| formula | symmetry | case | theory | remark | ⁹¹Zr dipolar hyperfine term T (A∥ = a$_{iso}$ + 2T) [MHz] |
|---|---|---|---|---|---|
| monoclinic ZrO2 | P21/c | Cl on O's site next to Mg on Zr's site, charge -2, spin 1/2, on the O site with 3 Zr at a mean 2.09 Å, about C1 symmetry, nucleus: Zr with 7 O at 2.05 to 2.29 Å, 3.29 Å from the atom with the most spin | PBEsol on HSE06 geometries | hardly checked against measurements for such a metal; the orbital term is left out, and may be large; the isotropic part lacks core polarization | -1.46 |